A Bᵢ center in monoclinic hafnia (charge -2, spin 1/2, about C1 symmetry, nucleus: Hf with 7 O at 2.05 to 2.24 Å, 4.72 Å from the atom with the most spin) was studied in r2SCAN on HSE06 geometries (remark: hardly checked against measurements for such a metal; this charge is never the stable one; the orbital term is left out, and may be large; the isotropic part lacks core polarization), where its isotropic hyperfine coupling constant of ¹⁷⁷Hf equals 19.5 MHz and its dipolar ¹⁷⁷Hf hyperfine coupling constant T (A∥ = a_iso + 2T) equals 1.29 MHz.